Computed values

When BaMgBi2 in P4/nmm is calculated with optPBE-vdW, the volume is 35.2 Å³/atom.
When Rh₂CuNiAl₂ in Fmm2 is calculated with N12 (remark: doubtful: it relaxed to a cell whose proportions differ from the given one's by over 8%), the volume is 14.4 Å³/atom.
When SnVPtS₆ in Cm is calculated with r2SCAN+D3(BJ), the volume is 20.0 Å³/atom.
When ordered Si₀.₅Ge₂.₅C₂ in Cm is calculated with GFN1-xTB (tight binding), the volume is 14.1 Å³/atom.